{"formula": "Hf2TiCN2", "sg": "I4/mmm", "case": "(001) surface, 13.7 Å film", "xc": "PBE", "D(E) averaged from about 0.2 eV below to about 0.2 eV above E_F [states/eV per atom]": 0.293}
{"formula": "CuAlSe2", "sg": "Amm2", "case": "In substituting for Al, 1 in 9", "xc": "LDA", "D(E) averaged from about 0.4 eV below to about 0.4 eV above E_F [states/eV per atom]": 0.190}
{"formula": "MgZnAl4O8", "sg": "I-4m2", "case": "Sn substituting for Al, 1 in 8", "xc": "PBE", "calculated largest energy gap near the Fermi level [eV]": 2.879, "calculated ε(lowest unoccupied) − ε(highest occupied) [eV]": 0.000}
{"formula": "BiSbSTe2", "sg": "Cm", "xc": "LAK", "CBM effective mass [m_0]": 0.16}
{"formula": "zinc blende AlP", "sg": "F-43m", "xc": "PBE0@PBE", "calculated minimum direct energy gap [eV]": 4.618, "measured": "smallest direct gap = 3.62 eV"}
{"formula": "KAuS", "sg": "Cmcm", "case": "(100) slab, 12.5 Å thick", "xc": "r2SCAN", "E_vac − E_VBM [eV]": 4.59}
{"formula": "zinc blende MgSe", "sg": "F-43m", "case": "(110) slab, 8.4 Å thick", "xc": "HSE06@PBE", "calculated E_gap [eV]": 3.74, "measured": "bulk MgSe (zinc blende, F-43m): band gap = 4.05 eV (300 K)"}
{"formula": "Hg3Te2Br2", "sg": "I2_13", "xc": "PBEsol", "unit cell dimension a [Å]": 9.618, "measured": "a = 9.53 Å (cubic)"}
{"formula": "GaAl5P3As3", "sg": "P3m1", "case": "P_i⁰, 48 atoms/cell", "xc": "r2SCAN", "remark": "doubtful: two programs disagree under PBEsol", "total spin magnetic moment of the cell [μ_B]": 1}
{"formula": "GaVC2", "sg": "P6_3mc", "case": "(10-10) slab, 8.6 Å thick", "xc": "optB88-vdW", "E_vac − E_VBM [eV]": 4.02}
{"formula": "HfSSe", "case": "neutral Hf vacancy (next to 4 S and 2 Se) in a sheet, 27-atom cell", "xc": "SCAN", "remark": "doubtful", "electron affinity (EA) [eV]": 4.83}
{"formula": "kesterite Cu2ZnSnS4", "case": "V_Sn⁰, 32-atom supercell, referenced to the pure elements", "xc": "PBE", "defect formation energy [eV]": 3.07}
{"formula": "CaMgH4", "sg": "P21/m", "case": "neutral Ca-on-Mg antisite, 24-atom cell", "xc": "PBE0@PBE", "calculated largest energy gap near the Fermi level [eV]": 4.189, "calculated ε(lowest unoccupied) − ε(highest occupied) [eV]": 4.189}
{"formula": "Ti4CrFe2Ni", "sg": "R3m", "xc": "PBE", "K_0 [GPa]": 177}
{"formula": "SnSi3Ge4", "sg": "Amm2", "xc": "PBE", "unit cell dimension a [Å]": 4.059, "unit-cell parameter b [Å]": 8.140, "unit-cell parameter c [Å]": 11.53, "mass density [g/cm3]": 4.303, "mean NN distance [Å]": 2.453, "average distance from Si to its 4 nearest neighbors [Å]": 2.458}
{"formula": "Ge3Si3N8", "sg": "Cc", "case": "Bi_Ge (site 3 of 3), substituted fraction x = 1/6", "xc": "PBEsol", "remark": "doubtful: the moment doesn't fit the electron count, so bands are partly filled on this k-mesh", "total spin magnetic moment of the cell [μ_B]": 0.500, "largest atomic spin magnetic moment [μ_B]": 0.084}